Q: What does PBEsol give for akimotoite (MgSiO3) (R-3)?
A: The mass per unit volume is 3.767 g/cm3, the mean nearest-neighbour (NN) spacing is 1.818 Å, the length of lattice vector a is 4.748 Å, the lattice parameter c is 13.60 Å and the minimum Mg–neighbor distance d_min is 1.997 Å.
Experimentally, MgSiO3 (R-3) has a density of 3.8 g/cm³ (akimotoite) and a = 4.728, c = 13.559 Å (ilmenite type).

Task: estimate the PBE result for ScGeSbTe4 (I-4m2, tetragonal).
Answer: E_f -0.39 eV per atom

Task: estimate the BLYP result for GaAl4PAs4 (R3m, rhombohedral).
Answer: electron effective mass m* 0.11 m_e

Q: What does optB88-vdW give for NbAsO5 (Cc)?
A: The computed smallest direct gap is 1.919 eV.